When PtSc6Cl10 [P-1] is calculated with HSEsol, the computed band gap is 1.27 eV. When F on O's site in high-pressure clinoenstatite (MgSiO3) [C2/c] is calculated with the study of a defect in HSE06 (with r2SCAN's lattice and size correction), the HSE06 donor transition level of the dopant below the conduction-band minimum is 1.26 eV, the defect acceptor charge transition level (CTL) relative to EV from the HSE06 hybrid functional is 5.39 eV and the HSE06 ionization energy of the deepest defect level, measured from the nearer band edge is 1.26 eV. When the (010) facet of MgO5Zn4 [Pna21] (slab: large) is calculated with the study of adsorption in HSE06+D4 (starting from r2SCAN's structures), the OH adsorption energy (HSE06+D4) is 1.94 eV. When O5Sc2Sr2 [R-3m] is calculated with r2SCAN+rVV10, the volume per atom is 13.4 A^3/atom.